- SrCaCu₂O₄ (space group No. 139): r2SCAN+D3(BJ) (remark: doubtful: it includes the strain energy of another functional's geometry) formation energy from the elements -2.0 eV atom⁻¹
- Ag₁₂Sn₂BiPb (space group No. 139): MACE-MPA-0 (machine-learned potential) formation energy from the elements 0.0 eV atom⁻¹
- Nb₂TiTaC₄ (space group No. 156): vdW-DF3-opt2 formation energy from the elements -0.2 eV atom⁻¹
- Ba2ZnSn (space group Imm2): r2SCAN+SOC (remark: doubtful: it includes the strain energy of another functional's geometry) formation energy from the elements -0.5 eV atom⁻¹
- CdHg₂ZnS₄ (space group No. 1): DFT (r2SCAN) formation energy from the elements -0.5 eV atom⁻¹
- TiPtS₂Se₂ (space group No. 6): SG4 (remark: doubtful: it includes the strain energy of another functional's geometry) formation energy from the elements -0.7 eV atom⁻¹
- ordered Hf₀.₇₅Ti₀.₂₅P (space group No. 156): DFT (r2SCAN) formation energy from the elements -1.4 eV atom⁻¹
- ordered TaW₀.₂Mo₀.₈ (space group No. 123): MACE-MPA-0 (machine-learned potential) formation energy from the elements -0.2 eV atom⁻¹
- Mg₂CdCo₄O₇ (space group No. 160): DFT (PBEsol) formation energy from the elements -1.3 eV atom⁻¹
- C₆H₄BClF₃PO₂ (space group No. 15): SevenNet-0+D3(BJ) (machine-learned potential) formation energy from the elements -0.7 eV atom⁻¹
- Zr₂Ni₃Cu₃ (space group No. 155): DFT (PBEsol) formation energy from the elements -0.3 eV atom⁻¹
- Pt₂Ga₅ (space group No. 166): DFT (PBEsol) formation energy from the elements -0.5 eV atom⁻¹
- PdCu₆Al₇ (space group No. 10): r2SCAN+rVV10 formation energy from the elements -0.3 eV atom⁻¹
- Ti₄V₂Ge₅ (space group No. 72): DFT (PBEsol) formation energy from the elements -0.7 eV atom⁻¹
- Hf2ZrW3N6 (space group P-62m): hybrid DFT (HSE06) (remark: doubtful: it includes the strain energy of another functional's geometry) formation energy from the elements -1.0 eV atom⁻¹
- La₃Te₂S₂ (space group No. 12): DFT (PBEsol) formation energy from the elements -1.8 eV atom⁻¹